Formula	Symmetry	System	Functional	Remark	Result
amorphous SiO2 surface at a coverage of 4.1 OH per nm²	-	surface O atom (bonded to Si, and to W of the adsorbate; 0.5 Å below the adsorbate-free surface's top heavy atom) beside reacted WF6 (split into F5W (on O) and F (on Si)), coverage 0.69 per nm²	HSE06 ΔSCF on r²SCAN+rVV10 geometries	its lab check passed, but had no case like this; one small patch, and a learned potential made the glass; the surface is metastable, as it has a lower form; other products may be lower	O 1s XPS peak position on a binding-energy scale zeroed at the adsorbate-free surface's vacuum level and calibrated with one measured line 538.77 eV; O 1s core-level shift with respect to the substrate line 0.61 eV
HfI4 adsorbed on amorphous HfO2 with 6.7 OH per nm²	-	coverage 0.84 per nm², intact	r²SCAN+rVV10	one small patch, and a learned potential made the glass	E_def(surface) 1.57 eV; deformation energy of the adsorbate 1.58 eV; adsorbate-surface interaction energy relative to the deformed fragments -6.08 eV; E_c^nl contribution to E_ads -0.71 eV; zero-point energy change upon adsorption (ΔZPE) 0.01 eV; maximum harmonic frequency of the adsorbate 194 cm⁻¹
diamond-cubic Ge	-	Ga_i defect, in the lowest form on its migration path	DFT-r2SCAN	this method missed its lab check	trace of the relaxation volume tensor for q = +1, E_F at the VBM 22.5 Å³; defect relaxation volume in charge state +1 at E_F = E_CBM 29.9 Å³
Al substituted at the W position in non-crystalline W39Si23N38	-	mean over sites	PBEsol on r²SCAN geometries	not checked against measurements; a learned potential made the glass; some hops don't start from their lowest state; sites were chosen for an easy hop of the host's atom	binding energy of the solute–V_W pair at neighbouring sites (positive = bound) -0.05 eV; barrier to jump into a neighbouring W vacancy 0.45 eV; activation energy offset from tungsten self-diffusion by vacancy hopping (migration energy difference minus vacancy binding energy) -0.93 eV
reaction cyclo[C(CF3)CHC(CF3)OSiO]* → SiOC(CF3)(CHC(CF3)(O))* on Ir(211)	-	-	rev-vdW-DF2	not checked against measurements	reaction energy relative to isolated adsorbed species, without coadsorbate interactions 0.00 eV
otherwise H-terminated Ge(001)-(2×1)	-	reaction Cl* + H* → HCl(g) (recombinative desorption) at the two atoms of one dimer (Ge-Cl and Si-H), 2.56 nm² cell	r²SCAN+rVV10	-	ZPE(separated products) − ZPE(initial state) -0.07 eV
hydroxylated m-ZrO2(-111) at a bridging OH coverage of 4.5 nm⁻²	-	C atom (bonded to 3 H and Si; one of 3 alike) of intact adsorbed SiMe3(NMe2), coverage 0.75 per nm²	HSE06 ΔSCF on r²SCAN+rVV10 geometries	its lab check passed, but had no case like this; a bond of the surface opens	C 1s XPS peak position on a binding-energy scale zeroed at the adsorbate-free surface's vacuum level and calibrated with one measured line 289.23 eV
c-Si	-	Pt_Si-Ga_Si associate, net spin 0 μB at charge +1 and 1 μB at charge 0	HSE06 + one-dimensional multiphonon theory	from an extrapolated curve; other routes probably dominate; such values missed their lab check badly, and real capture can be far faster	electron capture cross-section σ_n at 300 K via direct multiphonon emission, defect charge q = +1 before capture 8.4e-23 cm²; electron capture cross-section σ_n at 450 K via direct multiphonon emission, defect charge q = +1 before capture 1.3e-20 cm²; direct multiphonon rate coefficient for electron capture at T = 300 K into the defect with initial charge q = +1 1.7e-15 cm³/s; thermal activation energy of σ_n near 300 K, electron capture at q = +1 0.35 eV
Pd	Fm-3m	coherent (111) twin boundary, under 3% tensile strain along the plane's normal, counting the work against that constant stress	LDA on r²SCAN geometries	not checked against measurements	fault energy per unit area 71.0 mJ/m²
amorphous indium gallium zinc oxide with an atomic ratio of In:Ga:Zn = 1:3:2	-	Ga atom (bonded to 5 O; 3.75 Å from the defect) at interstitial H (charge -1; as a hydroxyl; nearest metals Ga at 2.5 Å, Zn at 2.5 Å, Ga at 2.6 Å, In at 3.0 Å and Zn at 3.4 Å)	DFT-r2SCAN	such values missed their lab check; a learned potential made the glass; metals trap two of the electrons, and in HSE06 such forms are almost never as stable as charge +1	⁷¹Ga C_Q 15.7 MHz; asymmetry parameter of the nuclear quadrupole interaction 0.52
CdTe	F-43m	(111) cleavage	DFT-r2SCAN	this method missed its lab check; may depend on the slab's thickness; leaves out plastic flow and lattice trapping	ideally brittle (Griffith) mode I toughness, minimised over crack front orientation 0.183 MPa m^0.5; maximum Griffith mode-I fracture toughness over crack-front directions 0.186 MPa m^0.5
amorphous InGaZnO4 of low density (5.24 g/cm³)	-	O atom (bonded to 3 Zn; 3.00 Å from the defect) at an O vacancy holding one H (charge -1; as H on metal; the missing O was bonded to 1 In and 2 Zn; nearest metals In at 1.7 Å, Zn at 1.8 Å, Zn at 1.9 Å, Zn at 2.5 Å and Zn at 3.2 Å)	HSE06 on r²SCAN geometries	such values missed their lab check; a learned potential made the glass; metals trap two of the electrons, and in HSE06 such forms are almost never as stable as charge +1	¹⁷O quadrupolar coupling constant C_Q 4.04 MHz
unmodified (10-10) surface of B4-type (wurtzite) ZnO	-	reaction ZnCl2(py)* + 2 H* (on O) → Zn vacancy holding 2 H + ZnCl2(py)(g) (py = pyridine) at a top Zn atom (originally bonded to 3 O), 1.34 nm² cell	r²SCAN+rVV10	not checked against measurements; a state may be metastable	E_des(etch product) 3.24 eV
gas-phase reaction between SiH3N(CH3)2 and SiCl2 yielding the insertion product CH3N(CH3)SiH2SiHCl2	-	-	ωB97X-D3(BJ)	-	molar activation entropy from infinitely separated reactants along the singlet reaction path at 1 bar and 298 K -177.3 J/(mol K); vibrational zero-point component of Δ‡H on the singlet PES referenced to the separated reactants 3.2 kJ mol⁻¹
Mn adatom on freestanding h-BN monolayer with a one-ring, six-atom pore, 6 rim atoms each bonded to one H	-	-	rev-vdW-DF2 on r²SCAN+rVV10 geometries	the same calculation in r2SCAN+rVV10 missed its lab check	depth of the deepest binding site below the free-atom energy (positive if bound) 0.15 eV; ΔE_TS for atom permeation, referenced to the gas-phase atom 1.08 eV; most favourable site energy, adatom on the perfect sheet taken as zero 0.01 eV; transition-state energy for passing through the sheet, relative to an adatom on the pristine sheet 1.24 eV
surface-bound SiHN(C(CH3)(NCH(CH3)2))(CH(CH3)2) on the Co(0001) slab	-	-	r²SCAN+rVV10//rev-vdW-DF2	the same calculation in rev-vdW-DF2 missed its lab check; its magnetic state may differ from rev-vdW-DF2's	reaction energy of formation from gaseous CH4, NH3, SiH4 and H2 5.34 eV
clean CoSi2(111) surface with Si–Co–Si trilayer termination	-	S atom (bonded to H and C, and to Co of the surface) of intact adsorbed MeSH, coverage 0.91 per nm²	PBEsol ΔSCF on r²SCAN+rVV10 geometries	its lab check passed, but had no case like this	E_B(S 2p3/2) (E_F = 0, calibrated to one experimental line) 163.69 eV
a-SiCN:H (21 at.% H, Si46N32C26H28)	-	reaction Si-C + HF → Si-F + H-C of one molecule with one Si-C bond, at one 1.96 Å bond picked for a low transition state, with the attacked Si bonded to 1 N and 3 C, and the leaving C to 4 Si at angles of 85°, 110° and 132° to the bond	transition-state theory on r²SCAN+rVV10	not checked against measurements; the glass is a bond-switching model; no tunnelling or back reaction	log10 of the attempt frequency in s⁻¹ at 25 °C, including the zero-point energy factor 14.0; log10 of the attempt frequency in s⁻¹ at 400 °C, including the zero-point energy factor 13.3; log10 of the attempt frequency in s⁻¹ at 900 °C, including the zero-point energy factor 13.1
pseudomorphic Zn on W(110)	-	-	DFT-PBEsol	the same calculation in r2SCAN+rVV10 missed its lab check on wetting	ΔE per atom for adding monolayer 1 from unstrained bulk metal (< 0 for wetting) -0.76 eV; incremental formation energy per atom of layer 2 vs. unstrained bulk metal -0.01 eV; incremental formation energy per atom of layer 3 vs. unstrained bulk metal 0.06 eV; difference in surface energy between the 1 ML-covered and clean substrate, film atoms referenced to the bulk metal -1.72 J m⁻²; monolayer binding energy per adatom, relative to atoms in vacuum, for the first ML (> 0 if bound) 2.34 eV; first-monolayer subsurface energy relative to the surface overlayer, per atom (negative if burial is favoured) 1.60 eV
isolated system of one neutral scandium atom and one neutral manganese atom	-	lowest electronic state found, relative to the separate atoms	scalar-relativistic ωB97M-V	not checked against measurements	pair potential V(r) at r = 1.8 Å 1.481 eV; pair potential V(r) at r = 2 Å 1.083 eV
the gas-phase dissociative electron attachment e⁻ + GeH2MeCl → GeH2Me⁻ + Cl	-	-	ωB97M-V//ωB97X-D3(BJ)	not checked against measurements	thermochemical onset at 0 K 2.84 eV
amorphous In-Ga-Zn oxide (In:Ga:Zn = 2:1:1)	-	O atom (neighbours In at 2.07 Å (which has 5 O), In at 2.12 Å (6 O), In at 2.15 Å (6 O)), defect-free, quenched sample 1, 1 eV broadening, energy scale calibrated to ZnO's measured peak	LAK with a full core hole on r²SCAN geometries	such values missed their lab check; a learned potential made the glass	leading-edge position of the O K-edge XAS at σ_abs = 0.25 Mb 530.77 eV; center of gravity of the O K-edge absorption from 528 to 548 eV 538.29 eV; O K-edge XANES peak energy (peak 1 of 5) 532.9 eV; position of the 2nd of 5 oxygen K-edge absorption peaks 535.1 eV; position of the 3rd of 5 oxygen K-edge X-ray absorption peaks 539.6 eV; E_peak (O K-edge XAS, peak 4 of 5) 542.0 eV
ordered PtCd0.5Zn0.5	P4/mmm	-	DFT-PBEsol	not checked against measurements	aa component of the squared intraband plasma frequency, (ħω_p,aa)² 43.3 eV²; ħ²ω_p² (Drude, E ∥ c) 62.7 eV²
reaction of SiH(NH2)2-NHSiH3 (H-rich nitride or polysilazane model cluster) with HF2⁻ in water to break the Si–N bond	-	3 further explicit waters, etchant at 1 mol/L, associative path	PBE0-D3(BJ)/SMD//B3LYP-D4	this method missed its lab check; the change with temperature is unreliable; probably overstates the barrier, as another protonated group would leave first; ωB97M-V's Si-N barriers are far below those from measured etch rates	log10(k_Eyring/s⁻¹) per bond at 80 °C with 1 mol/L etchant 2.5
surface decomposition of SiCl3OCH3* to SiCl2OCH3* + Cl* on the Si termination of NbSi2(10-12)	-	-	RPBE//rev-vdW-DF2	DFT didn't follow the whole path	E_a,app (from the gas-phase reactant) 1.14 eV
adsorbed SiHBr3 on Mo(110)	-	-	optB88-vdW//rev-vdW-DF2	the same calculation in rev-vdW-DF2 missed its lab check; some starts fell apart, so it may be short-lived	adsorption energy E_ads (negative = bound) -1.04 eV; formation energy relative to HBr(g), SiH4(g) and H2(g) -3.40 eV
(Mg, Ta) co-doped monoclinic HfO2 (P21/c) with 6.25% Mg and 12.5% Ta on the cation sites	-	stress-free, one quasi-random Hf26Ta4Mg2O64 cell	DFT-HSE06	not checked against measurements	pseudocubic lattice parameter, shortest axis 5.099 Å; median of the three pseudocubic lattice parameters 5.149 Å; largest of the three pseudocubic cell lengths 5.282 Å
the reaction ScCpCl* → Sc(Cp)* + Cl* on Sc/Si-terminated ScSi(010) (axes c < a < b)	-	-	RPBE//rev-vdW-DF2	this method puts whole depositions too far uphill; the program warned about an electronic state	reaction energy relative to isolated adsorbed species, without coadsorbate interactions 0.68 eV
product complex (PC) for the ligand exchange TaF5(g) + AlH(CH3)2(g) → TaHF4(g) + Al(CH3)2F(g)	-	singlet	PW6B95-D3(BJ)//ωB97X-D3(BJ)	not checked against measurements	H − H(separated reactants) at 298 K -153.9 kJ mol⁻¹
the gas-phase ion-pair formation e⁻ + Cu(acac)(C2H4) → Cu(acac)⁻ + C2H4⁺ + e⁻	-	acac: acetylacetonato	PBE0-D3(BJ)//ωB97X-D3(BJ)	not checked against measurements	thermochemical onset at 0 K 11.46 eV
MAX-phase V2GeC	-	r2SCAN structure	r²SCAN + Boltzmann transport with a constant mean free path	this method missed its lab check; the mean Hall coefficient's sign depends on the scattering that is assumed; the bands' parts of the mean Hall coefficient nearly cancel, so unequal scattering could change even its sign	ordinary low-field Hall coefficient R_H for B ∥ a at 295 K (negative for electrons) -1.87 ×10⁻¹⁰ m³/C; ordinary Hall coefficient R_0 in the low-field limit (T = 295 K, H ∥ c, negative for electrons) -0.194 ×10⁻¹⁰ m³/C; ordinary R_H at 295 K (low-field limit, directional average, negative if electron-like) -1.31 ×10⁻¹⁰ m³/C
gas-phase ion-pair formation e⁻ + ZnMe(Me-amd) → ZnMe⁺ + Me-amd⁻ + e⁻	-	Me-amd: N,N'-dimethylacetamidinato	B2GP-PLYP-D3(BJ)//ωB97X-D3(BJ)	not checked against measurements	thermochemical onset at 0 K 9.24 eV